At the transition-state theory on optB88-vdW//r2SCAN+rVV10 level, the reaction N-H* + WOCl4 → N-WOCl3* + HCl on amorphous Si3N4 with surface densities of 4.3 NH2 and 4.3 NH per nm² (surface cell area 1.16 nm², p = 10 Pa) (remark: r2SCAN+rVV10 missed its lab check on sticking probabilities; includes a surface proton's move; its edge-sharing tetrahedra may be unusually reactive; one patch of a glass that a learned potential made; the saddle may be that of another motion; the slab has a lower form) shows a log10 of the net rate per site in s⁻¹ at 150 °C, for this reaction in the absence of competing ones of 0.6, a log10 of the net rate per site in s⁻¹ at 250 °C, for this reaction in the absence of competing ones of 3.5, a log10 of the net rate per site in s⁻¹ at 350 °C, for this reaction in the absence of competing ones of 4.0 and a log10 of the net rate per site in s⁻¹ at 450 °C, for this reaction in the absence of competing ones of 4.0.

According to r2SCAN-D4/SMD//B3LYP-D4, the aqueous cleavage of the Si-Ge bond of SiH2(OH)-GeH3 (a cluster model of SiGe) by HF2⁻ (3 further explicit waters, etchant at 1 mol/L, associative path) (remark: this method missed its lab check; ωB97M-V's barriers for Ge and SiGe are far above those from measured etch rates) has a free energy of activation ΔG_act (25 °C, max. rise from reactants or any prior minimum) of 44.5 kJ/mol and a log10 of the Eyring rate constant per bond (s⁻¹) at 25 °C and 1 M etchant of 5.0.

At the ωB97M-V/SMD//B3LYP-D4 level, the aqueous cleavage of the Si-O bond of Si(CH3)3-OSiH3 (a cluster model of a low-k organosilicate) by HF with H3PO4 (3 further explicit waters, etchant at 1 mol/L, its parts already together, direct path with no adduct) (remark: this method missed its lab check) shows a gas-phase electronic component of the free-energy barrier at 25 °C of 42.2 kJ/mol, a continuum solvation contribution to ΔG‡ at 25 °C of -5.3 kJ/mol, a zero-point vibrational energy (ZPVE) contribution to the Gibbs energy of activation at 25 °C of 5.0 kJ/mol, a thermal enthalpy component of the free energy barrier at 25 °C of -2.0 kJ/mol and an entropy term (-TΔS) of the free energy barrier at 25 °C of 59.7 kJ/mol.

At the r2SCAN+rVV10 with HSE06 band edges level, Al-site Fe in ordered In0.75Al0.25As in P-43m (alloy with an ordered atomic arrangement) (remark: this method missed its lab check) shows a most positive stable charge state of 0.00 e and a lowest stable charge state of -1 e.

At the PBE0-D3(BJ) on r2SCAN+rVV10 geometries level, one N2 molecule in porous OSG (SiCOH) with CH3/Si = 2/3 (Si27C18O45H54 cell) (lowest-energy interstitial site of one cell, centre 3.05 Å from the nearest pristine host atom, shortest contact with the host N···H 2.83 Å) (remark: not checked against measurements; the glass is a bond-switching model) shows an E(host + dissolved gas) − E(host) − E(free gas) of -0.19 eV.

At the RPBE level, SrTiO3 in Pm-3m (cubic perovskite structure, in tension along [111], other stresses relaxed) (remark: in r2SCAN the structure is unstable, or nearly so, even before it's strained) shows a true stress at 15% elongation of 29.9 GPa, a true stress at 17.5% elongation of 33.4 GPa, a true stress at 20% elongation of 36.6 GPa, a true stress at 22.5% elongation of 39.4 GPa, a true stress at 25% elongation of 41.9 GPa and a true stress at 27.5% elongation of 44.0 GPa.

At the r2SCAN+rVV10 level, MeSO3H adsorbed on bare RuO2(110) (coverage 0.85 per nm², reacted: split into CH3SO3 (on Ru) and H (on O), 1 O-H bond opened) (remark: the slab's magnetism is unchecked; the slab's magnetism is probably much exaggerated) shows a shortest bond from adsorbate O to surface Ru of 2.08 Å, a shortest bond from adsorbate H to surface O of 0.97 Å and a shortest hydrogen bond donated by surface O-H groups, H···O distance of 2.06 Å.

According to rev-vdW-DF2, Ni in place of one Si atom 4.9 Å below the Ni/Si-terminated NiSi(111) surface (b < a < c setting) (remark: this method missed its lab check on pure metals) has an energy of substituting an atom from ferromagnetic solid nickel for silicon, with the removed atom going to solid silicon of 1.45 eV.

At the RPBE on r2SCAN geometries level, La replacing Au at the peak of the γ-surface path for a 1/6[11-2] displacement on (111) in Au in Fm-3m (remark: not checked against measurements) shows an E_seg at the site nearest the fault plane, negative for binding of -0.215 eV.

At the HSE06 ΔSCF on r2SCAN geometries level, S-site O paired with S-site N in molybdenite (MoS2) in P63/mmc (2H polytype, at the measured lattice, charge -1, atom: Mo with 1 N at 2.02 Å, 1 O at 2.08 Å and 4 S at 2.41 to 2.42 Å, 2.0 Å from the defect) (remark: such values missed their lab check, which had only other elements) shows a Mo 3d BE shift vs. pristine crystal of -0.18 eV.

According to r2SCAN with semicore states, an O atom (bonded to 1 Ga and 2 Zn at 1.80 to 1.96 Å) in amorphous Ga-Zn oxide (Ga:Zn = 1:2) (defect-free, quenched sample 2) (remark: such values missed their lab check; a learned potential made the glass) has a ¹⁷O quadrupole coupling constant (C_Q) of 5.68 MHz.

According to DFT (r2SCAN), the coincidence interface of Ru(0001) with Ta-terminated WC-type TaN(0001) (16:13 surface unit cells, twist angle 13.9°, in-plane strain in TaN of 2.2% and 2.2%) (remark: not checked against measurements; an idealized interface) has a cleavage work within the ruthenium, leaving the interfacial ruthenium layer attached of 4.87 J m-2.

At the DFT (r2SCAN) level, N_O in amorphous In-Ga-Zn-O (In:Ga:Zn = 5:1:3) (on a host O site, original nearest neighbours Zn (1.91 Å), Zn (1.99 Å) and In (2.25 Å)) (remark: a learned potential made the glass; not checked against measurements, and a related check on crystals missed; one site in one model) shows a (+1/−1) defect level above the top of the valence band of 0.56 eV.

According to ωB97M(2)//PBE0-D3(BJ), the gas-phase reaction SeH2 + H2O → SeH(OH) + H2 (remark: not checked against measurements; the barrier from the reactants' complex may be much higher) has an enthalpy of activation at 298 K (one step, relative to separated reactants) of 373.8 kJ/mol.

According to rev-vdW-DF2, Zn(acac) adsorbed on Ru(0001) (acac: acetylacetonate) has a shortest Zn–Ru bond length between adsorbate and surface of 2.44 Å, a shortest H–Ru bond length between adsorbate and surface of 1.95 Å, a shortest O–Ru bond length between adsorbate and surface of 2.20 Å, a shortest C–Ru bond length between adsorbate and surface of 2.21 Å, a C–H bond length in the adsorbate of 1.16 Å and a length of the longest C-C bond within the adsorbed species of 1.50 Å.

According to PBE0-D3(BJ)//ωB97X-D3(BJ), the gas-phase ion-pair formation e⁻ + ZnEtCl → ZnCl⁻ + C2H5⁺ + e⁻ (remark: not checked against measurements) has a reaction threshold energy from thermochemistry at 0 K of 8.92 eV.

At the B3LYP-D4/C-PCM with no outer waters level, [Cu(C2H6O7P2)(H2O)]⁻ dissolved in water (distorted T-shaped, singlet, ligand bound by 2 phosphoryl O, protonated at alcohol O and phosphoryl O ×2; ligand, in any protonation state: 1-hydroxyethane-1,1-diphosphonate) shows a harmonic wavenumber of the highest-frequency mode of 3820 1/cm.

At the DFT (LDA) level, tetragonal (P42/nmc) HfO2 (clamped to the polar phase's (111) plane at 0% biaxial strain, in its own lowest orientation) (remark: not checked against measurements) shows a ⟨ε∞⟩ of 5.22.

At the r2SCAN + transition-state theory with a kT/h prefactor level, regular O site near the interface between amorphous In3GaZn2O8 and amorphous Al2O3 on top of it (0.6 Å into the amorphous In3GaZn2O8 from interface 2, total charge +1, reaction: O-H → H on another O, sought towards the channel's middle) (remark: one path at one site in one model; not checked against measurements) shows a zero-point-corrected log10 of the reverse reaction rate in s⁻¹ at 125 °C of 7.5 and a zero-point-corrected log10 of the reverse reaction rate in s⁻¹ at 400 °C of 9.9.

At the DFT (r2SCAN) level, an O atom (bonded to 4 In; 3.40 Å from the defect) at an O vacancy (charge 0; the missing O was bonded to 3 In; nearest metals In at 1.8 Å, In at 1.8 Å, In at 2.5 Å, In at 3.4 Å and In at 3.7 Å) in non-crystalline In2O3 (remark: such values missed their lab check; a learned potential made the glass) shows a ¹⁷O quadrupole coupling constant (C_Q) of 3.22 MHz and an asymmetry parameter η of the electric field gradient tensor of 0.22.

At the r2SCAN+rVV10//rev-vdW-DF2 level, *SiBrCl3 → *SiBrCl2 + *Cl on Mo3Si(110) (Si-terminated) (remark: not checked against measurements; an adsorbed state has a lower form, perhaps behind a barrier) shows a reaction energy with each species adsorbed separately of -1.14 eV.

According to hybrid DFT (HSE06), Mo on Ga's site in wurtzite GaN in P63mc (in its lowest form at each charge) (remark: not checked against measurements) has an E_f(strained) − E_f(unstrained) for q = +3 at EF = E_VBM, hydrostatic ΔV/V0 = -1.5% of 143 meV, an E_f(strained) − E_f(unstrained) for q = +3 at EF = E_VBM, hydrostatic ΔV/V0 = +1.5% of -141 meV, a formation enthalpy change of the defect in charge state +3 with -2% equibiaxial strain in the (001) plane, Fermi energy at the valence-band edge of 526 meV, a formation enthalpy change of the defect in charge state +3 with +2% equibiaxial strain in the (001) plane, Fermi energy at the valence-band edge of -118 meV, a change in defect formation energy at -1% strain under uniaxial stress along [100] for charge state +3, most favorable orientation, Fermi level at the VBM of 200 meV and a change in defect formation energy at +1% strain under uniaxial stress along [100] for charge state +3, most favorable orientation, Fermi level at the VBM of 18 meV.

At the DFT (r2SCAN) level, an O atom (bonded to 1 In and 3 Zn; 3.43 Å from the defect) at an O vacancy (charge +2; the missing O was bonded to 3 In and 1 Zn; nearest metals In at 2.2 Å, Zn at 2.3 Å, In at 2.4 Å, In at 2.6 Å and Ga at 3.1 Å) in non-crystalline InGaZnO4 (remark: such values missed their lab check; a learned potential made the glass) shows a ¹⁷O quadrupole coupling constant (C_Q) of -1.45 MHz and an asymmetry parameter η of the electric field gradient tensor of 0.77.

At the ωB97M-V/C-PCM//B3LYP-D4 level, the aqueous cleavage of the Si-Si bond of SiH2(OH)-SiH2BH3⁻ (a cluster model of boron-doped silicon) by HF (3 additional explicit water molecules, 1 M etchant, associative mechanism) (remark: this method missed its lab check; the change with temperature is unreliable) shows a log10 of the Eyring rate constant per bond (s⁻¹) at 80 °C and 1 M etchant of -9.4.